DFT results

Task: estimate the a mean-field microkinetic model on optB88-vdW//rev-vdW-DF2 (worse than guessing on published processes) result for thermal ALD of RhSi on Si-terminated MnP-type RhSi(011) (axes b < a < c) from [RhCl(PF3)2]2, then SiCl4, then H2 (doses: 10 Pa for 2 s then 100 Pa for 10 s then 100 Pa for 10 s, with 5 s purges) (remark: this model missed its lab check; growth from the precursor alone may be false; saturation is unsure, as dense layers rebuild the surface; no growth of RhSi, with solid Rh2P favoured; that may be false, as this functional puts deposition too far uphill).
Answer: net Rh growth per cycle (100 °C) 0.00 atoms/nm² and net Si growth per cycle (100 °C) 0.00 atoms/nm²

Task: estimate the a mean-field microkinetic model on rev-vdW-DF2 (worse than guessing on published processes) result for thermal ALD of Rh on Rh(211) from Rh(acac)(CO)2, then Si2H6 (doses: 10 Pa for 2 s then 100 Pa for 10 s, with 5 s purges, acac: acetylacetonate) (remark: this model missed its lab check; every site acts as a step edge in the model; the precursor already loosens a ligand as it lands; the model has no sink for the precursor's carbon, so any that stays limits growth; saturation is unsure, as dense layers rebuild the surface; no growth of Rh, with solid Rh3Si4 favoured; that may be false, as this functional puts deposition too far uphill).
Answer: net Rh growth per cycle (400 °C) 0.00 atoms/nm²